With r²SCAN+rVV10, we obtain for an m-ZrO$_2$ ($\bar{1}$11) slab in vacuum (P21/c, 6 cation layers) (bare, doped with 1 Al for Zr and 1 F for O per 44 Å² cell, dopants in the outermost cation layer) (remark: this method missed its lab check) an E(Al in the given layer) − E(Al at the film center) of -1.017 eV per Al. With r²SCAN on r²SCAN+rVV10 geometries, we obtain for an m-HfO$_2$ ($\bar{1}$11) slab in vacuum (P21/c, 6 cation layers) (with 2 H2O taken up on each face, doped with 1 Al for Hf and 1 interstitial H per 44 Å² cell, dopants in the outermost cation layer) (remark: the same calculation in r2SCAN+rVV10 missed its lab check) an E(Al in the given layer) − E(Al at the film center) of -0.841 eV per Al.